compound & symmetry & case & functional & remark & result \\
\hline
Sn4Sr & C2/c & Pb_{Sn} center (11-fold site), 1 out of 24 & mBEEF & doubtful: it includes the strain energy of another functional's geometry & energy of substitution -0.04 eV \\
CmPd3 & Pm-3m & (111)-oriented surface, d_slab = 7.1 Å & DFT-r2SCAN & not the ground state & theoretical bandgap energy 0.00 eV \\
LaAg4Zn & F-43m & Li substituting for Ag, 1 in 16 & PET-OMat-S (machine-learned potential) & - & energy of substitution -0.39 eV \\
MoSi2-type Al2Os & - & - & DFT-HSE06 & - & theoretical bandgap energy 1.03 eV \\
Ag2Cu2Ac4O4SeS3 & Fmm2 & - & MACE-MPA-0 (machine-learned potential) & - & max. Γ phonon freq. (computed cell) 487.8 cm⁻¹; ΔE_mix vs. I4mm Ac4Cu4O4SeS3 and I4mm Ac4Ag4O4SeS3 18.80 meV per atom \\
Ni3CuRu2W2 & Fmmm & - & DFT-HSE06 & - & theoretical bandgap energy 0.00 eV \\
RuLiO3 & C2/m & N_{O} center (site 2 of 2), dopant: N, 5.56% & DFT-PBEsol & - & electronic DOS in a window of about ±0.4 eV centered on the Fermi energy 0.453 states/eV per atom \\
Hf3Co2Ga4 & P3 & neutral Ga-on-Hf antisite, 27-atom cell, from the pure elements & MS0 & doubtful: it includes the strain energy of another functional's geometry & defect formation energy 1.89 eV \\